Computed values

1. NiO6TeTi (space group P42nm, no. 102): r²SCAN+U Debye sound velocity 4.52 km s⁻¹, fastest elastic wave speed in any crystal direction 8.44 km s⁻¹, speed of the slowest acoustic mode in its slowest direction 2.87 km s⁻¹, acoustic impedance Z (polycrystal) 43.1 MRayl, Cahill–Watson–Pohl κL,min at T = 300 K 1.39 W/(m K)
2. CdInLiSe3 (space group P21, no. 4): r²SCAN+rVV10 Debye sound velocity 1.91 km s⁻¹, fastest elastic wave speed in any crystal direction 3.77 km s⁻¹, speed of the slowest acoustic mode in its slowest direction 1.56 km s⁻¹, acoustic impedance Z (polycrystal) 16.9 MRayl, Cahill–Watson–Pohl κL,min at T = 300 K 0.41 W/(m K)
3. Ba2MgO6Te (space group Fm-3m, no. 225): DFT-r2SCAN Debye sound velocity 3.88 km s⁻¹, fastest elastic wave speed in any crystal direction 6.38 km s⁻¹, speed of the slowest acoustic mode in its slowest direction 2.93 km s⁻¹, acoustic impedance Z (polycrystal) 38.7 MRayl, Cahill–Watson–Pohl κL,min at T = 300 K 1.10 W/(m K)
4. AsCuHf2 (space group P21/m, no. 11): DFT-r2SCAN (remark: metallic, and in good metals electrons carry most of the heat) Debye sound velocity 3.00 km s⁻¹, fastest elastic wave speed in any crystal direction 5.17 km s⁻¹, speed of the slowest acoustic mode in its slowest direction 2.24 km s⁻¹, acoustic impedance Z (polycrystal) 56.6 MRayl, Cahill–Watson–Pohl κL,min at T = 300 K 0.78 W/(m K)